## In<sub>0.625</sub>Al<sub>0.375</sub>As/In<sub>0.9375</sub>Ga<sub>0.0625</sub>P heterostructure, pseudomorphic on In<sub>0.625</sub>Al<sub>0.375</sub>As(001)
HSE06 + SOC results
CBM of In<sub>0.9375</sub>Ga<sub>0.0625</sub>P relative to In<sub>0.625</sub>Al<sub>0.375</sub>As: -0.040 eV
VBM of In<sub>0.625</sub>Al<sub>0.375</sub>As relative to In<sub>0.9375</sub>Ga<sub>0.0625</sub>P: 0.190 eV
calculated E<sub>g</sub>(In<sub>0.625</sub>Al<sub>0.375</sub>As): 1.133 eV
calculated E<sub>g</sub>(In<sub>0.9375</sub>Ga<sub>0.0625</sub>P): 1.283 eV

## AlAs<sub>0.6875</sub>P<sub>0.3125</sub>/In<sub>0.4375</sub>Al<sub>0.5625</sub>P heterostructure, pseudomorphic on AlAs<sub>0.6875</sub>P<sub>0.3125</sub>(001)
HSE06 + SOC results
CBM of In<sub>0.4375</sub>Al<sub>0.5625</sub>P relative to AlAs<sub>0.6875</sub>P<sub>0.3125</sub>: 0.091 eV
VBM of AlAs<sub>0.6875</sub>P<sub>0.3125</sub> relative to In<sub>0.4375</sub>Al<sub>0.5625</sub>P: 0.096 eV
calculated E<sub>g</sub>(AlAs<sub>0.6875</sub>P<sub>0.3125</sub>): 2.008 eV
calculated E<sub>g</sub>(In<sub>0.4375</sub>Al<sub>0.5625</sub>P): 2.196 eV

## GaP<sub>0.5</sub>Sb<sub>0.5</sub>/InAs<sub>0.1875</sub>P<sub>0.8125</sub> heterostructure, pseudomorphic on InP(110)
HSE06 + SOC results
CBM of InAs<sub>0.1875</sub>P<sub>0.8125</sub> relative to GaP<sub>0.5</sub>Sb<sub>0.5</sub>: -0.344 eV
VBM of GaP<sub>0.5</sub>Sb<sub>0.5</sub> relative to InAs<sub>0.1875</sub>P<sub>0.8125</sub>: 0.587 eV
calculated E<sub>g</sub>(GaP<sub>0.5</sub>Sb<sub>0.5</sub>): 0.937 eV
calculated E<sub>g</sub>(InAs<sub>0.1875</sub>P<sub>0.8125</sub>): 1.180 eV

## ZnO/Mg<sub>0.125</sub>Cd<sub>0.0625</sub>Zn<sub>0.8125</sub>O heterostructure, pseudomorphic on ZnO(0001)
HSE06 + SOC results
CBM of Mg<sub>0.125</sub>Cd<sub>0.0625</sub>Zn<sub>0.8125</sub>O relative to ZnO: 0.000 eV
calculated E<sub>g</sub>(ZnO): 2.472 eV
calculated E<sub>g</sub>(Mg<sub>0.125</sub>Cd<sub>0.0625</sub>Zn<sub>0.8125</sub>O): 2.533 eV

## Hg0.25Mg0.75S0.5625Te0.4375/InAs on InAs(110)
HSE06 + SOC results
remark: this method failed a lab check: barrier for electrons
CBM of InAs relative to Hg<sub>0.25</sub>Mg<sub>0.75</sub>S<sub>0.5625</sub>Te<sub>0.4375</sub>: -0.726 eV

## In<sub>0.125</sub>Al<sub>0.4375</sub>Ga<sub>0.4375</sub>P<sub>0.875</sub>Sb<sub>0.125</sub>/MgS<sub>0.875</sub>Te<sub>0.125</sub> heterostructure, pseudomorphic on Ge(110)
HSE06 + SOC results
remark: this method failed a lab check: barrier for electrons
CBM of MgS<sub>0.875</sub>Te<sub>0.125</sub> relative to In<sub>0.125</sub>Al<sub>0.4375</sub>Ga<sub>0.4375</sub>P<sub>0.875</sub>Sb<sub>0.125</sub>: 0.215 eV

## In<sub>0.3125</sub>Al<sub>0.3125</sub>Ga<sub>0.375</sub>P/GaAs<sub>0.75</sub>P<sub>0.25</sub> heterostructure, pseudomorphic on GaAs<sub>0.75</sub>P<sub>0.25</sub>(001)
HSE06 + SOC results
CBM of GaAs<sub>0.75</sub>P<sub>0.25</sub> relative to In<sub>0.3125</sub>Al<sub>0.3125</sub>Ga<sub>0.375</sub>P: 0.025 eV
VBM of In<sub>0.3125</sub>Al<sub>0.3125</sub>Ga<sub>0.375</sub>P relative to GaAs<sub>0.75</sub>P<sub>0.25</sub>: -0.544 eV
calculated E<sub>g</sub>(In<sub>0.3125</sub>Al<sub>0.3125</sub>Ga<sub>0.375</sub>P): 2.155 eV
calculated E<sub>g</sub>(GaAs<sub>0.75</sub>P<sub>0.25</sub>): 1.636 eV

## β-Ga<sub>2</sub>O<sub>3</sub>/β-Al<sub>0.25</sub>Ga<sub>1.75</sub>O<sub>3</sub> heterostructure, pseudomorphic on β-Al<sub>0.25</sub>Ga<sub>1.75</sub>O<sub>3</sub>(010)
a dielectric-dependent hybrid + SOC results
CBM of β-Al<sub>0.25</sub>Ga<sub>1.75</sub>O<sub>3</sub> relative to β-Ga<sub>2</sub>O<sub>3</sub>: 0.234 eV
calculated E<sub>g</sub>(β-Ga<sub>2</sub>O<sub>3</sub>): 5.107 eV
calculated E<sub>g</sub>(β-Al<sub>0.25</sub>Ga<sub>1.75</sub>O<sub>3</sub>): 5.310 eV